DFT results

With ωB97M-V/SMD//B3LYP-D4, we obtain for the first transition state in the aqueous oxidation of the Si-H bond of SiH(SiH3)2-H (a cluster model of silicon) by HO2⁻ (no further explicit waters, etchant at 1 mol/L, multistep oxidation; at this point: Si-O forms) a Si–H(leaving group) Wiberg bond index of 0.95, a q<sub>IAO</sub>(central Si) of 0.26 e, a charge of the departing H atom in the intrinsic atomic orbital basis of -0.13 e and a Wiberg bond index of the forming Si–O bond of 0.10.

Calculations on the second transition state in the aqueous oxidation of the Si-H bond of Si(SiH3)2F-H (a cluster model of silicon) by H2O2 with HCl (3 further explicit waters, etchant at 1 mol/L, its parts already together, multistep oxidation; at this point: H-O forms, Si-H breaks and O-O breaks) with ωB97M-V/SMD//B3LYP-D4 yield a Si–H(leaving group) Wiberg bond index of 0.66, a q<sub>IAO</sub>(central Si) of 0.85 e and a charge of the departing H atom in the intrinsic atomic orbital basis of -0.09 e.